DFT results

monoclinic samarium manganese titanium oxide Sm₂MnTiO₆ [P2₁/c, No. 14] | r2SCAN+U | electron effective mass m* 2.70 m_0
CeIrH4 [C2/c] | DFT-r2SCAN | electron effective mass m* 0.53 m_0
hexagonal erbium manganese oxide ErMnO₃ [P6₃cm, No. 185] | r2SCAN+U | electron effective mass m* 1.00 m_0
monoclinic Br₆Cl₂GePb₃ [C2/m, No. 12] | r2SCAN+rVV10 | electron effective mass m* 0.42 m_0
YAg2BiSe4 [P2/m] | DFT-r2SCAN | electron effective mass m* 0.22 m_0
monoclinic C₁₂H₁₄Cl₂O₄ [C2/c, No. 15] | r2SCAN+rVV10 | electron effective mass m* 11.00 m_0
rhombohedral silver uranium selenide AgUSe₃ [R3̄, No. 148] | r2SCAN+rVV10 | electron effective mass m* 8.40 m_0
rhombohedral FeKO₈Se₂ [R3̄, No. 148] | r2SCAN+U | electron effective mass m* 14.00 m_0
monoclinic O₅SiY₂ [P2₁/c, No. 14] | DFT-r2SCAN | electron effective mass m* 1.90 m_0
monoclinic Br₂FSnTl [P2₁/m, No. 11] | r2SCAN+rVV10 | electron effective mass m* 0.42 m_0
RbTl2In3F12 [R-3m] | DFT-r2SCAN | electron effective mass m* 0.71 m_0
trigonal Ac₂Br₂Ge [P3̄m1, No. 164] | r2SCAN+rVV10 | electron effective mass m* 0.39 m_0
orthorhombic AgBF₄ [Cmcm, No. 63] | DFT-r2SCAN | electron effective mass m* 0.65 m_0
tetragonal AsF₅K₂O [I4mm, No. 107] | DFT-r2SCAN | electron effective mass m* 0.84 m_0
cubic barium protactinium nitride BaPa₂N₄ [Fd3̄m, No. 227] | DFT-r2SCAN | electron effective mass m* 1.50 m_0
rhombohedral barium strontium arsenide BaSr₈As₆ [R3̄, No. 148] | r2SCAN+rVV10 | electron effective mass m* 0.56 m_0
TlPaSiO5 [C2/c] | DFT-r2SCAN | electron effective mass m* 41.00 m_0
SbP4O12 [C2/c] | DFT-r2SCAN | electron effective mass m* 16.00 m_0
monoclinic potassium cobalt scandium fluoride K₂Co₃ScF₁₂ [C2/m, No. 12] | r2SCAN+U | electron effective mass m* 26.00 m_0
triclinic In₂SeTe₃Zn [P1, No. 1] | r2SCAN+rVV10 | electron effective mass m* 0.16 m_0
cubic francium rubidium chromium fluoride Fr₂RbCrF₆ [Fm3̄m, No. 225] | r2SCAN+U | electron effective mass m* 4.70 m_0
K5US5 [C2/m] | r2SCAN+rVV10 | electron effective mass m* 7.40 m_0
C10H10N2O8S2Zn [P-1] | r2SCAN+rVV10 | electron effective mass m* 8.20 m_0
BeFe2PaO6 [P1] | r2SCAN+U | electron effective mass m* 40.00 m_0